DFT results

We ran PBEsol ΔSCF on HSE06 geometries on an N atom (bonded to 1 H at 1.01 Å and 2 Si at 1.72 to 1.74 Å; 3.6 Å into the amorphous Si3N4 from the interface) in a stack of SiO2-covered Si3N4 (model 2) (remark: atoms' shifts narrowly missed their lab check; one small model of the interface) and found that its core-level N 1s binding-energy shift (relative to the mean line inside the amorphous Si3N4) is 0.24 eV, its initial-state part of the N 1s shift (relative to the mean line inside the amorphous Si3N4) is -0.22 eV and its final-state (screening) part of the N 1s shift (relative to the mean line inside the amorphous Si3N4) is 0.46 eV. We ran PW6B95-D3(BJ)//ωB97X-D3(BJ) on the gas-phase protolysis WH2Cp2 + HCOOH → WH(HCOO)Cp2 + H2 (remark: the same calculation in ωB97M-V missed its lab check on activation energies) and found that its activation enthalpy at 298 K (from separated reactants, singlet path) is 138.6 kJ/mol. When a Zn atom (neighbours O at 1.98, 2.03, 2.03 and 2.09 Å; H at 1.85 Å; nearest metal Zn at 2.98 Å; 1.85 Å from the defect) at interstitial H (charge 0; as H on metal; nearest metals Zn at 1.9 Å, Zn at 2.8 Å, Zn at 3.0 Å, In at 3.0 Å and In at 3.1 Å) in indium zinc oxide (amorphous, 5 In per 1 Zn) is calculated with DFT-r2SCAN (remark: a learned potential made the glass; this form is never the stable one in HSE06), the net s spin on the atom (in its PAW sphere) is -0.010 electrons, the net p spin on the atom (in its PAW sphere) is 0.003 electrons and the net d spin on the atom (in its PAW sphere) is 0.043 electrons. We ran PBEsol ΔSCF on r²SCAN+rVV10 geometries on a Br atom (bonded to Hf; accepting an H bond from O; one of 4 alike) of intact adsorbed HfBr4 on TiN(111) slab capped by a complete O plane in place of the next N plane, with one O–H bond per three capping O atoms (coverage 1.08 × 10¹⁴ cm⁻²) (remark: not checked against measurements; an idealized termination) and found that its core-level Br 3d5/2 binding-energy shift (relative to Br bonded to Hf in gaseous HfBr4, after adding the adsorbate-free surface's work function) is -3.63 eV.